HSE06 ΔSCF on r2SCAN+rVV10 geometries gives an O atom (in Cl4MoO; bonded to Mo) of reacted MoOCl4 (split into Cl3MoO (on O) and Cl (on Hf)) on amorphous HfO2 with 6.7 OH per nm² (coverage 0.84 per nm²) (remark: its lab check passed, but had no case like this; one small patch, and a learned potential made the glass; other products may be lower; less sure, as electrons probably drifted into a level that the hole pulls down) a BE(O 1s) relative to E$_{vac}$ of the surface prior to adsorption (single-line experimental calibration) of 536.32 eV and an O 1s BE shift from the substrate signal of 1.97 eV.

LAK on r2SCAN geometries predicts that an In atom (neighbours O at 2.09, 2.14, 2.20, 2.24, 2.27 and 2.58 Å; nearest metal Ga at 3.14 Å; 4.97 Å from the defect) at an O vacancy holding one H (charge 0; as H on metal; the missing O was bonded to 1 In, 1 Ga and 1 Zn; nearest metals Ga at 2.0 Å, In at 2.0 Å, Zn at 2.1 Å, Zn at 2.8 Å and Ga at 3.0 Å) in amorphous InGaZnO4 (cooled at 3 K/ps) (remark: a learned potential made the glass; it may ionize in a larger cell; this form is never the stable one in HSE06) has a local s spin magnetization inside the PAW sphere of 0.004 electrons, a p-orbital spin population in the atom's PAW sphere of 0.000 electrons and a n$_d$↑ − n$_d$↓ in the atom's PAW sphere of 0.000 electrons.

RPBE-D3//r2SCAN+rVV10 gives acetylacetone (enol) adsorbed on fluorinated bixbyite Y2O3(111), with 3.1 bridging F per nm² (adsorbed without dissociation, 0.52/nm²) (remark: not checked against measurements; at best metastable, as a reacted form is lower in r2SCAN+rVV10) an E$_{slab}$+ads − E$_{slab}$ − E$_{ads}$,free of -0.84 eV.

detailed balance with unit sticking on rev-vdW-DF2 gives H2O adsorbed on Si-terminated tetragonal WSi2(112) (remark: this method missed its lab check on binding energies) a log10(k$_d$/s⁻¹) for desorption at 200 °C of 11.1, a log10(k$_d$/s⁻¹) for desorption at 300 °C of 11.7 and a log10(k$_d$/s⁻¹) for desorption at 400 °C of 12.1.

HSE06 on r2SCAN+rVV10 geometries predicts that vacancy-compensated Ba-doped Pca2₁ HfO$_2$, Ba on 3.12% of cation sites and vacancies on 1.56% of O sites (coherent with the (001) plane of the polar phase at +3% biaxial strain, in its own most stable orientation, one SQS supercell (Hf$_{31}$BaO$_{63}$)) (remark: not checked against measurements) has a theoretical bandgap (counting any defect levels) of 5.62 eV.

rev-vdW-DF2 predicts that the reaction C6H6* → CHCHCHCHCHCH* on Co(0001) has a transition-state C–C bond length for the bond being broken of 2.01 Å, an abs(ν$_{imag}$) at the TS, rigid slab of 363 1/cm, a q$_{Bader}$(ads) at the TS of -0.80 e and a ZPE correction to E$_a$,fwd of -0.07 eV.

r2SCAN+rVV10 predicts that the reaction [C4H10O3P]* + MoCl5 → Cl* + [C4H10O3P]MoCl4* at a full inhibitor layer of butylphosphonic acid (bound by BuPO3H2 → PC4H10O3* + ½ H2; 5.4 per nm²), less one molecule per cell, on bare W(110) (1.48 nm² cell) (remark: not checked against measurements; the reference layer relaxed to a lower form) has a ΔE$_r$ for forming the adsorbed products from the non-interacting reactants of -3.29 eV.

ωB97M-V/C-PCM//B3LYP-D4 gives aqueous-phase Si–O bond scission in the SiO$_2$ model cluster SiF$_3$-OSi(OH)$_3$ by H2O with the assistance of ethylenediamine (EDA) (associative pathway, 3 additional explicit waters, etchant concentration 1 mol/L) (remark: this method missed its lab check; the change with temperature is unreliable) a log10 of the Eyring rate constant per bond (s⁻¹) at 80 °C and 1 M etchant of 6.7.

BEEF-vdW on rescaled rev-vdW-DF2 geometries predicts that a single Ru-for-Co substitution in the surface plane of CoSi$_2$(110) with mixed Co/Si termination (remark: the same calculation in rev-vdW-DF2 missed its lab check on pure metals) has an incorporation energy of Ru in place of Co with respect to crystalline Ru and ferromagnetic crystalline Co of -0.12 eV and a segregation energy ΔE$_{seg}$ referenced to a like site 3.8 Å beneath the surface (negative values favour this site) of -0.89 eV.

optB88-vdW//rev-vdW-DF2 predicts that the reaction Ru(cyclo[C(CH2CH3)CCHCHCH])(EtCp)* → Ru(EtCp)* + cyclo[C(CH2CH3)CCHCHCH]* on Ru(10-15) (remark: the same calculation in rev-vdW-DF2 missed its lab check; the barrier may be too low, as DFT didn't follow the whole path) has a forward activation barrier from the adsorbed reactant of 1.09 eV.

RPBE//rev-vdW-DF2 predicts that an adlayer of atomic F on Si-terminated C49-TiSi2(021) (axes a < c < b) (1.36 nm² cell) (remark: not checked against measurements; the surface itself rearranges; may be far too high, as forms that rebuild the surface were set aside) has an adlayer formation energy per adsorbate at 13.3/nm², with gas-phase F$_2$ as the reference state of -3.64 eV and an adlayer formation energy per adsorbate at 18.4/nm², with gas-phase F$_2$ as the reference state of -3.56 eV.

transition-state theory on rev-vdW-DF2//r2SCAN+rVV10 gives the reaction RuO4 → RuO3* + O* at a full inhibitor layer of diethyl sulfide (bound by Et2S → C4H9S* + ½ H2; 2.7 per nm²) on clean Cu(111) (1.48 nm² surface unit cell, gas-phase pressure of 10 Pa) (remark: not checked against measurements; from a constrained structure, not a true saddle; the inhibitors move aside, over an unknown barrier; with estimated vibrations) an Arrhenius activation energy E$_a$ with the adsorbed state as initial state, T = 250 °C of 0.73 eV, a log10(k/s⁻¹) from the adsorbed state at 250 °C of 6.2, a log10 of the reverse rate constant in s⁻¹ at 250 °C of 11.5 and a log10 of the one-way (forward) rate per site in s⁻¹ at 250 °C, with no reverse reaction of 4.2.